When PbLi4P2 [Cmmm] is calculated with r2SCAN+D3(BJ) (remark: doubtful), the avg. NN distance r_NN is 2.438 angstrom.

We ran HSE06+D3 on bismuth oxyfluoride (BiOF) [R-3m] (+3% shear strain between [1-100] and [0001]) and found that its avg. NN distance r_NN is 2.299 angstrom, its minimum first-shell distance around F is 2.478 angstrom and its longest center-to-vertex distance in the F coordination polyhedron is 3.037 angstrom.

When In2Ga4TeS3Se2 [Cm] (+4.5% shear strain between [010] and [001]) is calculated with HSE06+D3, the avg. NN distance r_NN is 2.444 angstrom, the minimum first-shell distance around S is 2.343 angstrom and the longest center-to-vertex distance in the S coordination polyhedron is 2.543 angstrom.

We ran rev-vdW-DF2 on AuGaSSe [P3m1] (on the lattice of InGaSSe) and found that its avg. NN distance r_NN is 2.473 angstrom and its average distance from the Au site to its 4 nearest neighbors is 2.507 angstrom.

When Ti2AuNiCu2In2 [P-4m2] (on the lattice of Zr2AuNiCu2In2) is calculated with DFT (r2SCAN), the avg. NN distance r_NN is 2.768 angstrom and the average distance from the Ti site to its 14 nearest neighbors is 2.985 angstrom.

We ran DFT (r2SCAN) on Pt6InSb [P4/mmm] (on the lattice of Ni6InSb) and found that its avg. NN distance r_NN is 2.607 angstrom and its average distance from the Pt site to its 12 nearest neighbors is 2.609 angstrom.

When molybdenum sesquisulfide (Mo2S3) [P21/m] (+2.25% biaxial strain in the (001) plane, other dimensions held) is calculated with DFT (r2SCAN), the avg. NN distance r_NN is 2.388 angstrom, the minimum first-shell distance around Mo is 2.327 angstrom and the longest center-to-vertex distance in the Mo coordination polyhedron is 2.872 angstrom.

When Sb8Se9 [R-3m] (+2% biaxial strain in the (0001) plane, other dimensions held) is calculated with r2SCAN+D3(BJ), the avg. NN distance r_NN is 2.859 angstrom, the minimum first-shell distance around Se is 2.811 angstrom and the longest center-to-vertex distance in the Se coordination polyhedron is 3.024 angstrom.

We ran DFT (r2SCAN) on KBe2BO3F2 [R-3c] (+6.75% shear strain between [11-20] and [0001]) and found that its avg. NN distance r_NN is 1.583 angstrom, its minimum first-shell distance around B is 1.368 angstrom and its longest center-to-vertex distance in the B coordination polyhedron is 1.375 angstrom.

When Ga2PAs [P3m1] (on the lattice of In2PAs) is calculated with DFT (r2SCAN), the avg. NN distance r_NN is 2.576 angstrom and the average distance from the Ga site to its 4 nearest neighbors is 2.601 angstrom.

We ran DFT (r2SCAN) on Ti3Ni3Si2Ge [P-6] (on the lattice of Ti3Pd3Si2Ge) and found that its avg. NN distance r_NN is 2.528 angstrom and its average distance from the Ni site to its 4 nearest neighbors is 2.471 angstrom.

When La2Au6Al [P-3m1] (+1.6% uniaxial strain along [0001], other dimensions held) is calculated with DFT (r2SCAN), the avg. NN distance r_NN is 2.753 angstrom, the minimum first-shell distance around Au is 2.626 angstrom and the longest center-to-vertex distance in the Au coordination polyhedron is 3.411 angstrom.

When SOI2 [P21/m] (on the lattice of SOBr2) is calculated with r2SCAN+D3(BJ), the avg. NN distance r_NN is 2.006 angstrom and the I-site bond distance averaged over the first neighbor shell is 2.557 angstrom.

We ran DFT (r2SCAN) on Ir2CuAl4 [R-3m] (+1.5% biaxial strain in the (0001) plane, other dimensions held) and found that its avg. NN distance r_NN is 2.523 angstrom, its minimum first-shell distance around Ir is 2.511 angstrom and its longest center-to-vertex distance in the Ir coordination polyhedron is 2.912 angstrom.

When D019 WIr3 (+4.5% shear strain between [11-20] and [1-100]) is calculated with DFT (r2SCAN), the avg. NN distance r_NN is 2.701 angstrom, the minimum first-shell distance around Ir is 2.697 angstrom and the longest center-to-vertex distance in the Ir coordination polyhedron is 2.820 angstrom.

We ran DFT-PBEsol on MgCdSe2 [P3m1] (on the lattice of MgZnSe2) and found that its avg. NN distance r_NN is 2.491 angstrom and its average distance from the Cd site to its 4 nearest neighbors is 2.543 angstrom.

We ran r2SCAN+rVV10 on β-lead(II) oxide (+3.6% biaxial strain in the (100) plane, other dimensions held) and found that its avg. NN distance r_NN is 2.228 angstrom, its minimum first-shell distance around O is 2.228 angstrom and its longest center-to-vertex distance in the O coordination polyhedron is 2.540 angstrom.

We ran DFT-PBEsol on NbCoGa [P-62m] (on the lattice of NbCoSn) and found that its avg. NN distance r_NN is 2.575 angstrom and its average distance from the Ga site to its 12 nearest neighbors is 2.832 angstrom.

When TaWSn2S8 [P3m1] (on the lattice of TaWV2S8) is calculated with r2SCAN+D3(BJ), the avg. NN distance r_NN is 2.456 angstrom and the average distance from the Sn site to its 6 nearest neighbors is 2.489 angstrom.

When CaCu4As2 [R-3m] (+3.6% shear strain between [11-20] and [1-100]) is calculated with DFT (r2SCAN), the avg. NN distance r_NN is 2.500 angstrom, the minimum first-shell distance around As is 2.418 angstrom and the longest center-to-vertex distance in the As coordination polyhedron is 2.464 angstrom.

We ran r2SCAN+rVV10 on SiSb4Se7 [P-3m1] (on the lattice of SiSb4Te7) and found that its avg. NN distance r_NN is 2.868 angstrom and its Se-site bond distance averaged over the first neighbor shell is 2.936 angstrom.

When La4NiO8 [Cmmm] (+3% shear strain between [010] and [001]) is calculated with DFT (r2SCAN), the avg. NN distance r_NN is 2.078 angstrom, the minimum first-shell distance around Ni is 1.829 angstrom and the longest center-to-vertex distance in the Ni coordination polyhedron is 1.994 angstrom.

We ran DFT (r2SCAN) on NiZn2Al [P63/mmc] (on the lattice of PtZn2Al) and found that its avg. NN distance r_NN is 2.527 angstrom and its average distance from the Ni site to its 11 nearest neighbors is 2.671 angstrom.

When C18H12F4 [P-1] (+2% uniaxial strain along [010], other dimensions held) is calculated with HSE06+D3, the avg. NN distance r_NN is 1.165 angstrom, the minimum first-shell distance around C is 1.080 angstrom and the longest center-to-vertex distance in the C coordination polyhedron is 1.450 angstrom.

When ReRu3Co2 [Amm2] (on the lattice of MnRu3Co2) is calculated with DFT (r2SCAN), the avg. NN distance r_NN is 2.530 angstrom and the average distance from the Re site to its 12 nearest neighbors is 2.565 angstrom.

We ran DFT (r2SCAN) on CuAg5 [Cmmm] (+3% biaxial strain in the (001) plane, other dimensions held) and found that its avg. NN distance r_NN is 2.859 angstrom, its minimum first-shell distance around Cu is 2.854 angstrom and its longest center-to-vertex distance in the Cu coordination polyhedron is 2.899 angstrom.

We ran DFT (r2SCAN) on In6AlSb7 [R3m] (+1.5% uniaxial strain along [1-100], other dimensions held) and found that its avg. NN distance r_NN is 2.811 angstrom, its minimum first-shell distance around In is 2.837 angstrom and its longest center-to-vertex distance in the In coordination polyhedron is 2.857 angstrom.

When FeRh2Al3 [P4/mmm] (+1.8% shear strain between [100] and [001]) is calculated with DFT (r2SCAN), the avg. NN distance r_NN is 2.497 angstrom, the minimum first-shell distance around Fe is 2.451 angstrom and the longest center-to-vertex distance in the Fe coordination polyhedron is 2.477 angstrom.

When wurtzite CdTe [P63mc] (+1.2% shear strain between [11-20] and [1-100]) is calculated with hybrid DFT (HSE06), the avg. NN distance r_NN is 2.838 angstrom, the minimum first-shell distance around Te is 2.838 angstrom and the longest center-to-vertex distance in the Te coordination polyhedron is 2.846 angstrom.

When CoPt3GeSi3 [Pm] (-2.4% biaxial strain in the (010) plane, other dimensions held) is calculated with DFT (r2SCAN), the avg. NN distance r_NN is 2.336 angstrom, the minimum first-shell distance around Co is 2.296 angstrom and the longest center-to-vertex distance in the Co coordination polyhedron is 2.916 angstrom.

We ran HSE06+D3 on C6H16CoN10O8 [P-1] (+3.6% biaxial strain in the (001) plane, other dimensions held) and found that its avg. NN distance r_NN is 1.149 angstrom, its minimum first-shell distance around O is 0.973 angstrom and its longest center-to-vertex distance in the O coordination polyhedron is 1.264 angstrom.

When BiIn5S2Te7 [Cm] (on the lattice of BiSb5S2Te7) is calculated with rVV10, the avg. NN distance r_NN is 2.824 angstrom and the In-site bond distance averaged over the first neighbor shell is 3.079 angstrom.